With r²SCAN+rVV10, we obtain for amorphous Ge36Se37Te27 (remark: a learned potential made the glass) a density of 4.760 g/cm³, a Young's modulus of 19.7 GPa, a mean coordination of 2.74, a mean bond length of 2.501 Å and a formation energy of -0.0879 eV/atom.
Calculations on a-Si-K-B-P-O (cation ratio Si:K:B:P = 50:30:12:8) with r²SCAN+rVV10 (remark: a learned potential made the glass) yield a density of 2.222 g/cm³, a mean coordination of the cations of 4.68, a mean bond length of 2.133 Å and a formation energy of -2.73 eV/atom.
Calculations on amorphous gallium-germanium-silicon-tellurium (14 at.% Ga, 31 at.% Ge, 19 at.% Si and 36 at.% Te) with r²SCAN+rVV10 (remark: a learned potential made the glass) yield a density of 4.976 g/cm³, a Young's modulus of 47.3 GPa, a mean coordination of 3.42, a mean bond length of 2.558 Å and a formation energy of 0.0228 eV/atom.
With a learned potential, we obtain for amorphous Ta-doped SiO2 (19 cation % Ta) a density of 3.121 g/cm³, a number density of 64.22 atoms/nm³ and a mean coordination of the cations of 4.206.
Calculations on amorphous gallium-tellurium-sulfur (9 at.% Ga, 53 at.% Te and 38 at.% S) with r²SCAN+rVV10 (remark: a learned potential made the glass) yield a density of 4.689 g/cm³, a Young's modulus of 21.6 GPa, a mean coordination of 2.37, a mean bond length of 2.528 Å and a formation energy of -0.0550 eV/atom.
With DFT-r2SCAN, we obtain for iron-nickel-yttrium-boron metallic glass (81 at.% Fe, 6 at.% Ni, 5 at.% Y and 8 at.% B) (remark: a learned potential made the glass) a density of 7.302 g/cm³, a mean coordination of 12.3, a mean bond length of 2.591 Å and a formation energy of 0.0820 eV/atom.
Calculations on a-Si32.6Mg3.6O53.6N10.2 with r²SCAN+rVV10 (remark: a learned potential made the glass) yield a density of 2.557 g/cm³, a Young's modulus of 104 GPa, a mean coordination of the cations of 4.08, a mean bond length of 1.697 Å and a formation energy of -2.60 eV/atom.
With r²SCAN+rVV10, we obtain for a-Zn-Hf-In-O (cation ratio Zn:Hf:In = 75:14:11) (remark: a learned potential made the glass) a density of 6.557 g/cm³, a Young's modulus of 107 GPa, a mean coordination of the cations of 4.60, a mean bond length of 2.029 Å and a formation energy of -1.98 eV/atom.
With a learned potential, we obtain for a-Si-Al-La-O (cation ratio Si:Al:La = 49:31:20) a density of 3.303 g/cm³, a number density of 70.17 atoms/nm³ and a mean coordination of the cations of 4.668.
With r²SCAN+rVV10, we obtain for a-La-Zr-Ti-Hf-O (cation ratio La:Zr:Ti:Hf = 39:32:18:11) (remark: a learned potential made the glass) a density of 5.980 g/cm³, a Young's modulus of 101 GPa, a mean coordination of the cations of 6.55, a mean bond length of 2.259 Å and a formation energy of -3.67 eV/atom.
Calculations on amorphous germanium-tellurium-selenium (5 at.% Ge, 25 at.% Te and 70 at.% Se) with r²SCAN+rVV10 (remark: a learned potential made the glass) yield a density of 4.708 g/cm³, a Young's modulus of 14.8 GPa, a mean coordination of 2.16, a mean bond length of 2.490 Å and a formation energy of 0.0594 eV/atom.
With r²SCAN+rVV10, we obtain for a-ZTO (Zn:Sn = 55:45) (remark: a learned potential made the glass) a density of 6.230 g/cm³, a Young's modulus of 110 GPa, a mean coordination of the cations of 5.08, a mean bond length of 2.041 Å and a formation energy of -1.68 eV/atom.
Calculations on iron-aluminum-chromium-boron metallic glass (60 at.% Fe, 12 at.% Al, 6 at.% Cr and 22 at.% B) with DFT-r2SCAN (remark: a learned potential made the glass) yield a density of 6.539 g/cm³, a mean coordination of 12.1, a mean bond length of 2.478 Å and a formation energy of -0.0164 eV/atom.
With r²SCAN+rVV10, we obtain for amorphous silicon-tellurium-selenium (5 at.% Si, 32 at.% Te and 63 at.% Se) (remark: a learned potential made the glass) a density of 4.745 g/cm³, a Young's modulus of 16.3 GPa, a mean coordination of 2.19, a mean bond length of 2.505 Å and a formation energy of 0.0305 eV/atom.
Calculations on a-Si39.8O21.1N39.1 with r²SCAN+rVV10 (remark: a learned potential made the glass) yield a density of 2.853 g/cm³, a Young's modulus of 193 GPa, a mean coordination of the cations of 4.03, a mean bond length of 1.711 Å and a formation energy of -1.63 eV/atom.
Calculations on a-Al-Si-Sr-Ti-O (cation ratio Al:Si:Sr:Ti = 40.5:34.5:15:10) with a learned potential yield a density of 2.906 g/cm³, a number density of 71.38 atoms/nm³ and a mean coordination of the cations of 4.622.
Calculations on a-AgGe2Te2Se5 with r²SCAN+rVV10 (remark: a learned potential made the glass) yield a density of 5.192 g/cm³, a Young's modulus of 23.0 GPa, a mean coordination of 2.95, a mean bond length of 2.553 Å and a formation energy of -0.0725 eV/atom.
Calculations on a-Hf28.1Lu7.1Zr4.4O30.2N30.2 with r²SCAN+rVV10 (remark: a learned potential made the glass) yield a density of 9.405 g/cm³, a Young's modulus of 153 GPa, a mean coordination of the cations of 5.84, a mean bond length of 2.164 Å and a formation energy of -2.69 eV/atom.
Calculations on amorphous W51B37Ta12 with DFT-r2SCAN (remark: a learned potential made the glass) yield a density of 15.59 g/cm³, a mean coordination of 11.3, a mean bond length of 2.622 Å and a formation energy of -0.0221 eV/atom.
Calculations on a-GeAs2Se2 with a learned potential yield a density of 4.387 g/cm³, a number density of 34.72 atoms/nm³ and a mean coordination of 2.819.
With r²SCAN+rVV10, we obtain for a-Ta-Pb-Ti-O (cation ratio Ta:Pb:Ti = 50:35:15) (remark: a learned potential made the glass) a density of 7.470 g/cm³, a Young's modulus of 58.8 GPa, a mean coordination of the cations of 5.66, a mean bond length of 2.169 Å and a formation energy of -2.67 eV/atom.
With r²SCAN+rVV10, we obtain for amorphous silicon-tellurium-sulfur (17 at.% Si, 50 at.% Te and 33 at.% S) (remark: a learned potential made the glass) a density of 4.014 g/cm³, a Young's modulus of 15.7 GPa, a mean coordination of 2.43, a mean bond length of 2.441 Å and a formation energy of -0.241 eV/atom.
Calculations on amorphous Ta80Ba20 oxide with r²SCAN+rVV10 (remark: a learned potential made the glass) yield a density of 7.183 g/cm³, a Young's modulus of 76.5 GPa, a mean coordination of the cations of 6.23, a mean bond length of 2.194 Å and a formation energy of -3.14 eV/atom.
With r²SCAN+rVV10, we obtain for a-(Hf0.94Ti0.06)O2 (remark: a learned potential made the glass) a density of 9.075 g/cm³, a Young's modulus of 137 GPa, a mean coordination of the cations of 6.31, a mean bond length of 2.096 Å and a formation energy of -3.69 eV/atom.
With DFT-r2SCAN, we obtain for iron-zirconium-boron metallic glass (70 at.% Fe, 16 at.% Zr and 14 at.% B) (remark: a learned potential made the glass) a density of 7.248 g/cm³, a mean coordination of 12.1, a mean bond length of 2.608 Å and a formation energy of 0.00887 eV/atom.
Calculations on a-Hf-Y-Si-O (cation ratio Hf:Y:Si = 60:34:6) with r²SCAN+rVV10 (remark: a learned potential made the glass) yield a density of 7.764 g/cm³, a Young's modulus of 138 GPa, a mean coordination of the cations of 6.43, a mean bond length of 2.166 Å and a formation energy of -3.75 eV/atom.
With r²SCAN+rVV10, we obtain for amorphous germanium-tellurium-selenium (20 at.% Ge, 25 at.% Te and 55 at.% Se) (remark: a learned potential made the glass) a density of 4.641 g/cm³, a Young's modulus of 16.4 GPa, a mean coordination of 2.44, a mean bond length of 2.473 Å and a formation energy of -0.0830 eV/atom.
Calculations on a-Al-La-Si-Ti-O (cation ratio Al:La:Si:Ti = 40.5:36:16.5:7) with a learned potential yield a density of 4.281 g/cm³, a number density of 71.19 atoms/nm³ and a mean coordination of the cations of 5.322.
With a learned potential, we obtain for amorphous gallium-germanium-arsenic-tellurium-selenium (11 at.% Ga, 18 at.% Ge, 27 at.% As, 36.1 at.% Te and 7.9 at.% Se) a density of 5.069 g/cm³, a number density of 32.73 atoms/nm³ and a mean coordination of 2.98.
Calculations on a-Hf28.2Sc12.1O29.8N29.8 with r²SCAN+rVV10 (remark: a learned potential made the glass) yield a density of 8.346 g/cm³, a Young's modulus of 151 GPa, a mean coordination of the cations of 5.66, a mean bond length of 2.133 Å and a formation energy of -2.71 eV/atom.
Calculations on amorphous W65B35 with DFT-r2SCAN (remark: a learned potential made the glass) yield a density of 16.19 g/cm³, a mean coordination of 11.5, a mean bond length of 2.622 Å and a formation energy of 0.0529 eV/atom.
With DFT-r2SCAN, we obtain for amorphous Fe53Co30B17 (remark: a learned potential made the glass) a density of 7.731 g/cm³, a mean coordination of 12.3, a mean bond length of 2.472 Å and a formation energy of 0.0175 eV/atom.